DFT results

crystal; symmetry; theory; remark; theoretical band gap [eV]; measured
NiSnO3; R-3; HSE06 hybrid DFT; -; 3.51; -
CaGaAlSe4; Ama2, #40; r²SCAN+rVV10; -; 2.70; -
ErAsSe; Pnma, #62; r²SCAN+rVV10; 4f levels left out; 0.00; -
Ba7In2Se6F8; C2/m; HSE06 hybrid DFT; -; 2.17; -
PdMo7Se16; P1, #1; HSE06 hybrid DFT; -; 0.72; -
Mg5Ni9P7; P-6; r2SCAN meta-GGA; -; 0.00; -
Sc4Mg3Cu; P4/mmm; DFT (PBEsol); -; 0.00; -
Sn2Sb2Te5; P-3m1, #164; HSE06 hybrid DFT; -; 0.26; -
hexagonal GST-225; P-3m1, #164; r²SCAN+D4; without spin-orbit coupling; 0.00; optical gap 0.5 eV (hexagonal)
weberite-type Y3TaO7; C2221, #20; HSE06 hybrid DFT; -; 5.22; -
Sc4Ti3SnO14; R-3m, #166; an optimally tuned hybrid with spin-orbit coupling; -; 4.61; -
KNa2GdI6; C2, #5; HSE06 hybrid DFT; -; 4.14; -
Sr3Al2O6; R3c; HSE06 hybrid DFT; -; 5.15; Sr3Al2O6 (Pa-3): band gap 6.3 eV
ZrSe3; P21/m; QSGW; -; 0.96; optical gap 1.25 eV (ZrSe3 type)
aluminum monotelluride; P63/mmc, #194; HSE06 hybrid DFT; -; 1.42; -
ordered Ge0.125Si0.875; P-43m, #215; evGW0; -; 1.17; -